## tetragonal NiAg$_{2}$Al$_{4}$ [I4mm], neutral nickel on the silver site (site 2 of 2), 35-atom host supercell, chemical potentials taken from the elemental phases
HSE06 results
remark: doubtful: it includes the strain energy of another functional's geometry
ΔE$_{f}$: -0.83 eV

## tetragonal Ca$_{2}$Pt$_{3}$CuGa$_{4}$ [P$\bar{4}$m2], neutral gallium vacancy (site 1 of 3), 30-atom host supercell, chemical potentials taken from the elemental phases
HSE06 results
remark: doubtful: it includes the strain energy of another functional's geometry
ΔE$_{f}$: 1.72 eV

## monoclinic ordered In$_{1.5}$Al$_{1.5}$N$_{2}$As [Cm], neutral indium vacancy (site 1 of 3), 36-atom host supercell, chemical potentials taken from the elemental phases
PBEsol results
ΔE$_{f}$: -0.78 eV

## FeRh4AuGa2 [P4/mmm], neutral Ga vacancy (next to 4 Au and 8 Rh), 32-atom cell, from the pure elements
PBEsol results
ΔE$_{f}$: 3.24 eV

## tetragonal Pt$_{6}$PdSn [P4/mmm], neutral tin on the platinum site (next to 4 Pd and 8 Pt), 32-atom host supercell, chemical potentials taken from the elemental phases
r²SCAN+D3(BJ)+SOC results
remark: doubtful
ΔE$_{f}$: -1.19 eV

## orthorhombic ZrWGe [Pnma], neutral germanium vacancy, 24-atom host supercell, chemical potentials taken from the elemental phases
LDA results
remark: doubtful: it includes the strain energy of another functional's geometry
ΔE$_{f}$: 4.09 eV

## tetragonal ScPd$_{2}$Ni [P4/mmm], neutral palladium on the scandium site, 32-atom host supercell, chemical potentials taken from the elemental phases
MS0 results
remark: doubtful: it includes the strain energy of another functional's geometry
ΔE$_{f}$: 3.08 eV

## cubic Fe$_{13}$Si$_{3}$ [Pm$\bar{3}$m], neutral interstitial carbon, 32-site supercell, μ_Fe at the Fe-rich limit
MACE-MPA-0 (machine-learned potential) results
ΔE$_{f}$: 0.94 eV

## rhombohedral Ti$_{3}$Mo$_{2}$Al$_{2}$C$_{3}$ [R3m], neutral interstitial oxygen, 40-atom host supercell, chemical potentials taken from the elemental phases
PBEsol results
ΔE$_{f}$: -3.71 eV

## trigonal SnPtS$_{4}$ [P$\bar{3}$m1], neutral sulfur vacancy (site 1 of 4), 36-atom host supercell, chemical potentials taken from the elemental phases
HSE06+D3(BJ) results
remark: doubtful: it includes the strain energy of another functional's geometry
ΔE$_{f}$: 2.14 eV

## Cs2LaLuS4 [P-3m1], neutral O interstitial, 32-atom cell, from the pure elements
HSE06 results
remark: doubtful: it includes the strain energy of another functional's geometry
ΔE$_{f}$: -0.71 eV

## cubic Fe$_{3}$ZnC [Pm$\bar{3}$m], neutral iron vacancy, 35-atom host supercell, chemical potentials taken from the elemental phases
PBEsol results
ΔE$_{f}$: 1.55 eV

## EuGa4 [I4/mmm], neutral Ga interstitial, 25-atom cell, Ga-rich
MACE-MPA-0 (machine-learned potential) results
ΔE$_{f}$: 2.42 eV

## trigonal Cd$_{6}$STe$_{5}$ [P3m1], neutral cadmium vacancy (site 1 of 6), 36-atom host supercell, chemical potentials taken from the elemental phases
r2SCAN results
ΔE$_{f}$: 3.25 eV

## tetragonal AgNi$_{5}$Te$_{8}$ [I$\bar{4}$m2], neutral nickel vacancy (4-fold site), 28-atom host supercell, chemical potentials taken from the elemental phases
SCAN+rVV10 results
remark: doubtful: it includes the strain energy of another functional's geometry
ΔE$_{f}$: 0.09 eV

## trigonal Na$_{2}$SO$_{3}$ [P$\bar{3}$], neutral sodium vacancy (site 3 of 3), 36-atom host supercell, chemical potentials taken from the elemental phases
LDA results
remark: doubtful: it includes the strain energy of another functional's geometry
ΔE$_{f}$: 3.99 eV

## Ru2Pt2NiAl5 [P4/mmm], neutral Al-on-Pt antisite, 40-atom cell, from the pure elements
r²SCAN+SOC results
ΔE$_{f}$: 1.81 eV

## orthorhombic ordered AgSn$_{0.5}$Si$_{0.5}$Te$_{2}$ [Fmm2], neutral tellurium vacancy (site 1 of 2), 32-atom host supercell, chemical potentials taken from the elemental phases
PBEsol+D3 results
remark: doubtful: it includes the strain energy of another functional's geometry
ΔE$_{f}$: 1.16 eV

## rhombohedral Ta$_{3}$V$_{3}$Rh$_{2}$ [R32], neutral rhodium vacancy, 32-atom host supercell, chemical potentials taken from the elemental phases
PET-MAD-S 1.6 (machine-learned potential) results
ΔE$_{f}$: 4.48 eV

## KNaSn2Cl6 [R3], neutral K vacancy, 40-atom cell, from the pure elements
HSE06 results
remark: doubtful: it includes the strain energy of another functional's geometry
ΔE$_{f}$: 4.05 eV

## tetragonal Ca$_{3}$Pd$_{4}$Al$_{4}$ [I$\bar{4}$2m], neutral aluminum vacancy, 33-atom host supercell, chemical potentials taken from the elemental phases
HSE06 results
remark: doubtful: it includes the strain energy of another functional's geometry
ΔE$_{f}$: 1.57 eV

## monoclinic Li$_{2}$In$_{2}$SiS$_{6}$ [Cc], neutral sulfur vacancy (site 6 of 6), 44-atom host supercell, chemical potentials taken from the elemental phases
PBEsol results
ΔE$_{f}$: 2.09 eV

## Sr14CaMg [P4/mmm], neutral Sr vacancy (site 4 of 5), 32-atom cell, from the pure elements
PBEsol results
ΔE$_{f}$: 1.13 eV

## monoclinic Cu$_{2}$In$_{2}$SiS$_{6}$ [Cc], neutral indium vacancy (site 1 of 2), 44-atom host supercell, chemical potentials taken from the elemental phases
SevenNet-l3i5 (machine-learned potential) results
ΔE$_{f}$: 2.55 eV

## trigonal HfSn$_{3}$S$_{3}$Se$_{5}$ [P3m1], neutral selenium vacancy (site 3 of 5), 36-atom host supercell, chemical potentials taken from the elemental phases
optB88-vdW results
remark: doubtful: it includes the strain energy of another functional's geometry
ΔE$_{f}$: 0.92 eV

## Cr2Co [I4/mmm], neutral Co vacancy, 27-atom cell, Co-rich
r2SCAN results
ΔE$_{f}$: 2.38 eV

## tetragonal YCu$_{2}$Ga$_{2}$ [P4/nmm], neutral gallium vacancy (5-fold site), 30-atom host supercell, chemical potentials taken from the elemental phases
r2SCAN results
ΔE$_{f}$: 2.15 eV

## triclinic Na$_{4}$TiO$_{4}$ [P$\bar{1}$], neutral oxygen vacancy (site 2 of 4), 36-atom host supercell, chemical potentials taken from the elemental phases
LDA results
ΔE$_{f}$: 6.06 eV

## trigonal Ta$_{3}$Nb$_{2}$C$_{2}$N$_{3}$ [P3m1], neutral nitrogen vacancy (next to 6 Ta), 40-atom host supercell, chemical potentials taken from the elemental phases
LDA results
remark: doubtful: it includes the strain energy of another functional's geometry
ΔE$_{f}$: 4.76 eV

## trigonal TaPtS$_{2}$Se$_{2}$ [P3m1], neutral platinum on the tantalum site, 24-atom host supercell, chemical potentials taken from the elemental phases
r²SCAN+SOC results
remark: doubtful: it includes the strain energy of another functional's geometry
ΔE$_{f}$: 2.39 eV

## SiSn [P2/m], neutral Si vacancy (site 3 of 3), 24-atom cell, Sn-rich
PBEsol results
ΔE$_{f}$: 0.27 eV

## cubic LaCu$_{7}$O$_{12}$ [Im$\bar{3}$], neutral lanthanum on the copper site (4-fold site), 40-atom host supercell, chemical potentials taken from the elemental phases
PET-OMat-S (machine-learned potential) results
ΔE$_{f}$: -5.51 eV